First-principles data

We ran r²SCAN on Zr5SiSb2 (space group I4/mcm, No. 140) and found that its nearest neighbours (Si–Si) is 2.74 Å, its nearest neighbours (Zr–Zr) is 2.74 Å, its nearest neighbours (Zr–Si) is 2.80 Å and its nearest neighbours (Zr–Sb) is 2.91 Å.
We ran r2SCAN+U on RbKNpBr6 (space group P-31c, No. 163) and found that its nearest neighbours (Np–Br) is 2.78 Å, its nearest neighbours (K–Br) is 3.29 Å and its nearest neighbours (Rb–Br) is 3.46 Å.